CdZnGe₄O₁₀ (Amm2), -2.4% biaxial (001) strain at constant perpendicular cell length by LDA (remark: doubtful: it relaxed to a cell whose proportions differ from the given one's by over 8%) -> strain energy 16.37 meV atom⁻¹, average in-plane stress (tensile positive) -10.52 GPa
PtCoSi₂ (Pmc2₁), uniaxial strain ∥ [100]: -2.4% by PET-OMat-S (machine-learned potential) -> strain energy 1.818 meV atom⁻¹, uniaxial stress (tension positive) -1.774 GPa
ordered Mg₀.₂Zn₀.₈O (R3̄m), +2.25% shear, axes [0001] and [112̄0] by SevenNet-l3i5 (machine-learned potential) -> strain energy 0.860 meV atom⁻¹, shear stress τ 1.216 GPa
LaSc₂RuO₆ (R3), +2.25% shear, axes [0001] and [11̄00] by PET-OMat-S (machine-learned potential) -> strain energy 1.018 meV atom⁻¹, shear stress τ 1.068 GPa
TiMoTe₄ (P3̄m1), (0001) biaxial strain, ε = -2% by rev-vdW-DF2 (remark: doubtful) -> strain energy 7.144 meV atom⁻¹
Sr₂BiTaO₆ (Amm2), (010) biaxial strain, ε = +1% by SevenNet-0 (machine-learned potential) -> strain energy 0.808 meV atom⁻¹, average in-plane stress (tensile positive) 0.721 GPa
antifluorite sodium sulfide, (001) biaxial strain, ε = +1.6% by r2SCAN -> strain energy 2.115 meV atom⁻¹, average in-plane stress (tensile positive) 1.043 GPa
SnGe2 (P-6m2), -1% biaxial strain in the (0001) plane by PBE -> strain energy 2.356 meV atom⁻¹, average in-plane stress (tensile positive) -1.286 GPa
TaWS₂Se₂, atomically thin sheet, uniaxial strain of -1.6% in the sheet plane, transverse to the shortest primitive vector by PET-OMat-S (machine-learned potential) -> strain energy 2.143 meV atom⁻¹, 2D uniaxial stress σ (positive in tension) -1.344 N/m
PtS2 (P-3m1), +1.6% uniaxial strain along [1-100], other dimensions held by PET-MAD-S 1.6+D3(BJ) (machine-learned potential) (remark: doubtful: it relaxed to a cell whose proportions differ from the given one's by over 8%) -> strain energy 2.657 meV atom⁻¹, uniaxial stress (tension positive) 2.823 GPa
Ba₂LaAg₃O₆ (P4/mmm), +4.5% biaxial (110) strain at constant perpendicular cell length by SevenNet-0 (machine-learned potential) -> strain energy 31.24 meV atom⁻¹, average in-plane stress (tensile positive) 5.560 GPa
Au7Zn (P2/m), +1.5% uniaxial strain along [010] by MACE-MPA-0 (machine-learned potential) -> strain energy 0.343 meV atom⁻¹, uniaxial stress (tension positive) 0.388 GPa